The reaction CH3* → CH2* + H* (decomposition of an adsorbed fragment; the group's H moves to a surface Ge atom that is three or more bonds from its site) at the two atoms of one dimer (Ge-CH3 and Ge-H) on otherwise uncovered germanium (001) surface with 2×1 periodicity (surface cell area 2.56 nm²) was studied in r²SCAN+rVV10, where its TS distance between the H and Ge atoms that become bonded equals 1.60 angstrom, its d(C–H) at the TS (bond cleaved) equals 2.14 angstrom and its lower limit of the transition-state imaginary frequency equals 681 cm^-1.